{"compound": "GaN", "system": "complex formed by an interstitial Be atom and Mn on the Ga site, charge +2, Cs symmetry, local vibrational mode: the 7th highest of 7, in a phonon gap", "method": "DFT (r2SCAN)", "remark": "its lab check passed, but had no case like this", "harmonic frequency ω [cm⁻¹]": 438, "harmonic wavenumber after ¹⁴N → ¹⁵N isotope substitution at an N site 1.64 Å from the defect Be atom [cm⁻¹]": 431}
{"compound": "β-Si3N4(0001) with 6.0 NH2/nm² and 6.0 NH/nm²", "system": "band of the symmetric N-H stretch of weakly hydrogen-bonded NH2 bonded to Si (3 modes per cell) at the reacting site before the step N-H* + SiPh(OMe)3 → N-SiPh(OMe)2* + MeOH, 1.5 nm² cell", "method": "rev-vdW-DF2", "remark": "such values missed their lab check in r2SCAN+rVV10", "harmonic freq. (intensity-weighted avg.) [cm⁻¹]": 3391}